ordered Hf₀.₅Ti₀.₅WO₄ (space group Pm, No. 6)
functional: GGA-PBEsol
lattice constant a: 4.810 Å
lattice constant b: 2.918 Å
c-axis length: 9.645 Å
calculated density: 8.856 g/cm3
mean distance to the closest neighbouring atom: 1.971 Å
interaxial angle β in the conventional cell: 90.11 °

AlCoCu (space group F4̄3m, No. 216)
functional: GGA-PBE
lattice constant a: 5.547 Å
calculated density: 5.817 g/cm3
mean distance to the closest neighbouring atom: 2.402 Å
minimum distance from Cu to its nearest neighbors: 2.402 Å
longest Cu–neighbour distance in the first coordination sphere: 2.402 Å

molybdenum ditelluride (MoTe₂) (space group Pa3̄, No. 205), at a pressure of 1.5 GPa
functional: rev-vdW-DF2
lattice constant a: 6.689 Å
calculated density: 7.793 g/cm3
mean distance to the closest neighbouring atom: 2.762 Å
mean distance d_avg of the 3 nearest atoms from the Te site: 2.762 Å
measured: MoTe2 (hexagonal, P63/mmc) at ambient pressure: density 7.78 g/cm³ (powder, theoretical density from lattice constants)

CoLa₅O₁₆Os₃ (space group P1̄, No. 2)
functional: PBE+U
lattice constant a: 5.691 Å
lattice constant b: 5.697 Å
c-axis length: 10.15 Å